First-principles data

According to HSE06 with spin-orbit coupling where it matters, at 300 K, TiSnO3 (space group No. 163) (carriers: holes) has a valence-band DOS effective mass md* from HSE06 of 0.47 m0.